Crystal	Space group	Case	Functional	Result
LiLu2NbO6	P21/c	-1.6% biaxial strain in the (010) plane	PBEsol	strain-induced change in total energy 2.968 meV/atom; average in-plane normal stress (+ tensile, − compressive) -2.650 GPa
rhombohedral Al<sub>6</sub>N<sub>5</sub>As	R3, #146	-0.5% biaxial strain in the (0001) plane	SevenNet-l3i5 (machine-learned potential)	atomic volume 12.1 A^3/atom
tetragonal Al<sub>4</sub>CuCo<sub>3</sub>	P4/mmm, #123	+2.4% uniaxial strain along [100], other dimensions held	OFR2	average DOS within approximately ±0.2 eV of the Fermi level 0.433 states/eV per atom
tetragonal OsK<sub>3</sub>S<sub>4</sub>	I4/mmm, #139	-	TASK	average DOS within approximately ±0.2 eV of the Fermi level 0.538 states/eV per atom; spin polarization near the Fermi level 83.15 %; largest local spin magnetic moment μ<sub>spin</sub> 0.960 μB